DFT results

Formula, Symmetry, System, Functional, Result
monoclinic HfMn3Fe3Ge6, P2, +1% [100] uniaxial strain, PBEsol, longest distance from Ge to its first shell of neighbours 2.719 Å; mean transverse strain -0.218 %
orthorhombic TiPtSiGe, Pmn2_1, -, r2SCAN, longest distance from Ge to its first shell of neighbours 2.684 Å